Simulation summary

According to LDA, c-Na3PSe4 has a lowest zone-center optical phonon frequency (negative if imaginary) of 61.50 1/cm.